At the HSE06 level, Si substituting for Ga in Ca3Ga2N4 (space group C2/c, No. 15) (remark: further charges may be stable) shows a (+/−) thermodynamic transition level above the valence band edge of 3.12 eV and a (+/−) thermodynamic transition level below the conduction band edge of 0.06 eV. At the r²SCAN level, the Fe3GaGe2 (10-11) surface (space group P6/mmm, No. 191) (terminated by a half layer of Fe over Ge) shows a γ_surf of 1.75 J/m^2. At the HSE06 level, the Ca2ScGaTe5 (010) surface (space group Cmc21, No. 36) (terminated by ScTe over Te, from the bulk band edges) shows an electron affinity χ of 4.12 eV. At the HSE06 level, Pm on Cu's site in Cu2Ga2Se3S (space group C2) (remark: further charges may be stable; 4f levels left out) shows a (2+/0) thermodynamic transition level above the valence band edge of 1.27 eV and a (2+/0) thermodynamic transition level below the conduction band edge of 0.26 eV. At the r²SCAN+rVV10 with HSE06 band edges level, a Rh-site vacancy in RhTe6I3 (space group R-3c, No. 167) (remark: further charges may be stable) shows a (+/−) thermodynamic transition level above the valence band edge of 0.80 eV and a (+/−) thermodynamic transition level below the conduction band edge of 0.62 eV. According to r²SCAN+rVV10, PbMgI4 (space group C2/m, No. 12) has an exfoliation energy (E_exf) of 11.1 meV/Å^2, an energy per atom required to isolate a layer from the bulk of 62 meV per atom and an exfoliation energy relative to a lower-energy bulk stacking of 11.3 meV/Å^2. According to HSE06, diffusion of interstitial Cu in WS2 (bulk 2H, +1 charge state) (remark: this method missed its lab check) has an E_mig (within the (0 0 1) plane) of 0.38 eV. According to HSE06, the Ta self-interstitial in sulvanite-type Cu3TaS4 has a (3+/2+) thermodynamic transition level above the valence band edge of 0.13 eV, a (3+/2+) thermodynamic transition level below the conduction band edge of 2.79 eV, a (2+/+) thermodynamic transition level above the valence band edge of 0.89 eV, a (2+/+) thermodynamic transition level below the conduction band edge of 2.03 eV, a (+/0) thermodynamic transition level above the valence band edge of 2.03 eV and a (+/0) thermodynamic transition level below the conduction band edge of 0.89 eV. According to r²SCAN+rVV10 with HSE06 band edges, a Bi-on-F antisite defect in Ca2BiF (space group P21/c, No. 14) (at the defect's most favorable μ limit) has a formation energy for EF in the middle of the band gap of 2.25 eV. At the r²SCAN level, a neutral O-site vacancy in Ba5Pt2O9 (space group P321, No. 150) (Wyckoff site 6g, x = 0.18, y = 0.49, z = 0.47, oxygen-rich environment) shows a defect formation energy of 2.56 eV. According to r²SCAN, the BiAl2S4 (110) surface (space group P4/nnc, No. 126) (terminated by a half layer of Bi over S) has a γ_surf of 0.37 J/m^2. According to r²SCAN with HSE06 band edges, a Co-site vacancy in half-Heusler TaCoSn (space group F-43m, No. 216) has a (3+/2+) thermodynamic transition level above the valence band edge of 0.21 eV, a (3+/2+) thermodynamic transition level below the conduction band edge of 1.32 eV, a (2+/+) thermodynamic transition level above the valence band edge of 0.31 eV, a (2+/+) thermodynamic transition level below the conduction band edge of 1.21 eV, a (+/0) thermodynamic transition level above the valence band edge of 1.51 eV and a (+/0) thermodynamic transition level below the conduction band edge of 0.02 eV. At the r²SCAN+rVV10 with HSE06 band edges level, a Ca-on-Ba antisite defect in Ba2CaTe3 (space group P-3m1, No. 164) (at the defect's most favorable μ limit) shows a formation energy for EF in the middle of the band gap of 0.12 eV. At the r²SCAN level, the NbP (101) surface (space group I41md, No. 109) (terminated by P over Nb) shows an avg. surface energy γs of 2.57 J/m^2 and a mean tensile surface stress averaged over in-plane directions of 1.5 N/m. At the r²SCAN with HSE06 band edges level, a Mg-on-Al antisite defect in Mg3Al14O24 (space group Cm, No. 8) (4b site (0.0, 0.25, 0.38)) (remark: further charges may be stable) shows a (0/−) thermodynamic transition level above the valence band edge of 1.75 eV and a (0/−) thermodynamic transition level below the conduction band edge of 4.69 eV. At the HSE06 level, a P-on-Ga antisite defect in Ca3Ga2P4 (space group C2/c, No. 15) shows a (2+/0) thermodynamic transition level above the valence band edge of 0.51 eV, a (2+/0) thermodynamic transition level below the conduction band edge of 1.17 eV, a (0/2−) thermodynamic transition level above the valence band edge of 1.20 eV and a (0/2−) thermodynamic transition level below the conduction band edge of 0.48 eV. According to r²SCAN, the Ni3AuSi6 (0001) surface (space group R-3m, No. 166) (terminated by Au over Si) has a work function of 4.86 eV. At the HSE06 level, F substituting for O in scheelite-type YVO4 shows a (+/0) thermodynamic transition level above the valence band edge of 2.45 eV and a (+/0) thermodynamic transition level below the conduction band edge of 1.95 eV. According to RPA+ on HSE06's orbitals, diffusion of interstitial W in InGaZnO4 (ordered crystalline, +4 charge state) (remark: In r2SCAN a form with the displaced host atom further from the guest, or the host further rearranged, lies up to 0.8 eV below the lowest compact form; this method missed its lab check) has a diffusion barrier along [0 1 0] of 1.25 eV. According to HSE06, C substituting for As in MgCdGe2As4 (space group I-4, No. 82) has a (0/−) thermodynamic transition level above the valence band edge of 0.02 eV and a (0/−) thermodynamic transition level below the conduction band edge of 1.09 eV. According to r²SCAN, the dilute limit of Al doping in ScHf4N5 (space group I4/m, No. 87) (remark: it replaces Hf) has an E_sol at the solubility limit of 1.58 eV and a misfit volume ΔV of -5.2 Å³ per solute atom. According to r²SCAN, Y migration by the vacancy mechanism in AlN (wurtzite, on Al's site, paired with a vacancy of Al, charge -3) (remark: this method missed its lab check) has an E_mig (within the (0 0 1) plane) of 2.86 eV. At the r²SCAN+rVV10 with HSE06 band edges level, Br substituting for Se in Ba2TeSe2 (space group I4/mmm, No. 139) shows a number of unpaired spins in charge state +1 of 0.00, a number of unpaired spins in charge state 0 of 1 and a number of unpaired spins in charge state -1 of 0.00. According to r²SCAN+rVV10, Ti2IrSe6 (space group C2/m, No. 12) has an exfoliation energy (E_exf) of 21.2 meV/Å^2, an energy per atom required to isolate a layer from the bulk of 73 meV per atom, an exfoliation energy relative to a lower-energy bulk stacking of 21.6 meV/Å^2, a monolayer density of states at the Fermi level of 0.26 per eV per atom and a Φ_monolayer of 5.50 eV.